An N atom (bonded to H and 2 C, and to Rh of the surface) of intact adsorbed HNEtMe on pristine Rh(111) (areal coverage of 1.01 per square nanometer) was studied in r2SCAN on r2SCAN+rVV10 geometries, where its ground-state q_Bader(N) equals -1.09 e, its Bader charge on N in the core-hole state, including the charge of the hole equals -1.18 e and its gain in QTAIM electron population of the adsorbate due to the core hole (exaggerates the charge transfer) equals 0.48.
Within r2SCAN+rVV10, the etch step (*N)2Si(OH)2 + H2O(g) + NH3(g) → (*N)Si(OH)3 + *NH + NH3(g) (H2O breaking the Si-N back bond, with NH3 as the proton's relay; once the site has reacted with 1 H2O; the site also has a dative bond to *NH2) on β-Si3N4(0001) with 6.0 NH2 and 6.0 NH per nm² (1.50 nm² cell) (remark: other bonds change too) is found to have a product-state length of the new Si-O bond of 1.63 Å and a product-state length of the new N-H bond of 1.02 Å.
Within r2SCAN on HSE06 geometries, Ti at the Al position next to Si at the Al position in wurtzite aluminum nitride (charge state +1, total spin 1/2, approximate point group C1) is found to have a total spin-up minus spin-down population of the Al atoms of 0.05 electrons, a total spin-up minus spin-down population of the N atoms of 0.09 electrons, a total spin-up minus spin-down population of the Si atoms of 0.01 electrons and a total spin-up minus spin-down population of the Ti atoms of 0.85 electrons.
Within r2SCAN+rVV10, one HF molecule on free-standing graphene with a six-atom pore (one ring) (remark: r2SCAN+rVV10 missed its lab check on the few such cases measured; the molecule can also react with the sheet) is found to have an energy of physisorption (negative if energetically favourable) of -0.240 eV.
An In atom (bonded to 7 O; to 6 O without the defect; 2.78 Å from the defect) at interstitial H (charge -1; as a hydroxyl; nearest metals In at 2.6 Å, In at 2.8 Å, In at 2.8 Å, In at 2.8 Å and Ga at 2.8 Å) in amorphous In-Ga mixed oxide with a molar In-to-Ga ratio of 2:1 was studied in r²SCAN (remark: such values missed their lab check, which had only other elements; a learned potential made the glass; metals trap two of the electrons, and in HSE06 such forms are almost never as stable as charge +1; includes a lasting rearrangement of the glass), where its ¹¹⁵In NMR quadrupolar coupling parameter C_Q equals 259 MHz and its EFG tensor asymmetry equals 0.60.
The reaction Si-N + HBr → Si-Br + H-N of one molecule with one Si-N bond in Si4O5N2 glass (one bond of length 1.75 Å, chosen for low product energy, between the attacked Si (bound to 2 O and 2 N) and the departing N (bound to 3 Si, at 88° and 137° to the bond)) was studied in transition-state theory on r2SCAN+rVV10 (remark: not checked against measurements; a learned potential made the glass; may be several orders of magnitude too high; no tunnelling or back reaction), where its lg k at 25 °C (rate constant k in s⁻¹, reactant molecule already beside the bond) equals -0.9 and its base-10 logarithm of the per-bond reaction rate in s⁻¹ under equilibrium with the gas phase (p = 1 bar, T = 25 °C) equals -4.3.
Si at the Hf position next to Lu at the Hf position in monoclinic hafnium oxide [P21/c] (charge -1, atom: Si with 4 O at 1.63 to 1.71 Å, part of the defect) was studied in r²SCAN, where its Si Bader charge q (ground state) equals 3.18 e.
Within ωB97M-V/C-PCM//B3LYP-D4, water-induced Si–O bond scission in aqueous Si(OH)3-OSi(OH)3 (a molecular model of SiO2) (associative mechanism, in pure water, 6 extra water molecules treated explicitly) (remark: this method missed its lab check) is found to have a Δ‡G at 25 °C (greatest increase from the reactants or any preceding local minimum) of 85.8 kJ mol⁻¹ and a lg(k/s⁻¹) per bond from Eyring theory in pure H2O at 25 °C of -2.2.
Within PBEsol ΔSCF on r2SCAN+rVV10 geometries, a Si atom (in C8H22N2Si; bonded to H and 2 N, and to 2 Ru of the surface) of reacted SiH2(NHtBu)2 (turned into C8H23N2Si (with H from the slab, on Ru)) on H-covered Ru(0001) (θ = 1 ML, fcc sites) (areal coverage of 0.63 per square nanometer) (remark: not checked against measurements; other products may be lower) is found to have a core-level Si 2p3/2 binding-energy shift (relative to Si bonded to 2 H and 2 N in gaseous SiH2(NHtBu)2, after adding the adsorbate-free surface's work function) of 0.01 eV.
An O atom (bonded to C and Al, and to Cu of the surface) of intact adsorbed AlMe2(OiPr) on bare Cu(111) (coverage 0.67 per nm²) was studied in r2SCAN+rVV10, where its O-C bond distance equals 1.43 Å, its O-Al bond distance equals 1.80 Å, its O–Cu(surf) bond length equals 2.01 Å and its height above the topmost non-hydrogen atom of the adsorbate-free surface equals 2.2 Å.
Within LAK on r2SCAN geometries, a Zn atom (bonded to 4 O; 3.41 Å from the defect) at interstitial H (charge +1; as a hydroxyl; nearest metals Ga at 2.4 Å, Ga at 2.5 Å, Zn at 2.8 Å, Zn at 2.8 Å and Ga at 3.0 Å) in amorphous Ga-Zn mixed oxide with a molar Ga-to-Zn ratio of 1:1 (remark: such values missed their lab check; a learned potential made the glass) is found to have a zinc-67 quadrupolar coupling C_Q of 17.5 MHz.
Within DD-r2SCAN, an O monovacancy next to Ge at the Si position in α-quartz silica (μ_tot(q = +1) = 1 μB, μ_tot(q = 0) = 0 μB, q = +1 in a metastable atomic configuration) (remark: one charge is never the lowest (negative U)) is found to have a configuration coordinate displacement ΔQ for the +1/0 transition of 13.38 amu^½ Å and a largest atom displacement on changing charge state, +1/0 of 1.71 Å.